Calculated properties

formula; space group; case; method; remark; adsorption energy of H by RPBE [eV]
Ag2HgGeTeS3; Cm; (010) surface; RPBE; relaxed again to a volume 12% larger than its try's; 0.44
Zr₅Sn₃O; P6₃/mcm; -; RPBE; -; -0.997